Calculated properties

hexagonal Ni3Sn, substitutional Co impurity at the Sn site, substitution level 1/6; r2SCAN-L; density of states within about 0.4 eV of the Fermi level: 0.992 states/eV per atom; spin polarisation near the Fermi level: -23.85 %; net spin moment of the cell: 3.962 μB; largest spin moment on one atom: 1.988 μB
Nd2Al2SiGe3 in P3m1, trigonal; MACE-MPA-0 (machine-learned potential); volume: 21.9 Å³ per atom
Ca4Ag2Ga in R-3m, rhombohedral, (0001)-oriented surface, film 8.3 angstroms in thickness; LDA; work function: 1.82 eV
HfFePdAl in I-4m2, tetragonal, substitutional Pb impurity at the Al site, substitution level 1/8; r2SCAN; density of states within about 0.4 eV of the Fermi level: 0.570 states/eV per atom; net spin moment of the cell: 0.000 μB; largest spin moment on one atom: 2.049 μB